Computed values

gas-phase reaction GaH2(iPr) → GaH + C3H8 by PBE0-D3(BJ) => imaginary frequency of the transition state (absolute value) 763 1/cm, dTS(Ga-H), breaking bond 1.552 angstrom, dTS(Ga-C), breaking bond 2.434 angstrom, transition-state C-H bond length (bond being formed) 1.983 angstrom
gas-phase reaction Zr(MeCp)(OtBu)3 → Zr(MeCp)(OH)(OtBu)2 + Me2C=CH2 by PBE0-D3(BJ) => imaginary frequency of the transition state (absolute value) 1513 1/cm, dTS(C-H), breaking bond 1.254 angstrom, dTS(O-C), breaking bond 2.160 angstrom, transition-state O-H bond length (bond being formed) 1.417 angstrom
gas-phase reaction Al(CH3CH(CH2)CH3)2(N(CH3)2) → Al(CH3CH(CH2)CH3)(N(CH3)2)(CH3) + CH3CHCH2 by PBE0-D3(BJ) => imaginary frequency of the transition state (magnitude) 461 1/cm, breaking C–C bond length in the transition state 2.141 angstrom, dTS(Al-C), breaking bond 2.036 angstrom, forming Al-C bond distance at the TS 2.13 angstrom
gas-phase reaction SiMe3(NEt2) + H2O → SiMe2(NEt2)(OH) + CH4 by PBE0-D3(BJ) => imaginary frequency of the transition state (absolute value) 1215 1/cm, dTS(O-H), breaking bond 1.215 angstrom, dTS(Si-C), breaking bond 2.259 angstrom, transition-state C-H bond length (bond being formed) 1.364 angstrom, transition-state Si-O bond length (bond being formed) 1.973 angstrom
gas-phase reaction GeCl4 + HF → GeFCl3 + HCl by PBE0-D3(BJ) => imaginary frequency of the transition state (absolute value) 383 1/cm, dTS(F-H), breaking bond 1.100 angstrom, dTS(Ge-Cl), breaking bond 2.502 angstrom, transition-state Cl-H bond length (bond being formed) 1.589 angstrom, transition-state Ge-F bond length (bond being formed) 1.963 angstrom
gas-phase reaction Al(iPr)Cl2 → AlHCl2 + propene by PBE0-D3(BJ) => imaginary frequency of the transition state (absolute value) 742 1/cm, dTS(C-H), breaking bond 1.688 angstrom, dTS(Al-C), breaking bond 2.087 angstrom, transition-state Al-H bond length (bond being formed) 1.660 angstrom
gas-phase reaction Ga(acac) + H2O → Ga(OH) + Hacac, acac: acetylacetonato by ωB97M-V => imaginary frequency of the transition state (absolute value) 543 1/cm, dTS(O-H), breaking bond 1.254 angstrom, dTS(Ga-O), breaking bond 3.698 angstrom, transition-state O-H bond length (bond being formed) 1.148 angstrom, transition-state Ga-O bond length (bond being formed) 1.978 angstrom
the gas-phase reaction AlH2(SH) → AlH + H2S by PBE0-D3(BJ) => imaginary frequency of the transition state (absolute value) 967 1/cm, dTS(Al-H), breaking bond 1.695 angstrom, dTS(Al-S), breaking bond 2.470 angstrom, transition-state S-H bond length (bond being formed) 1.711 angstrom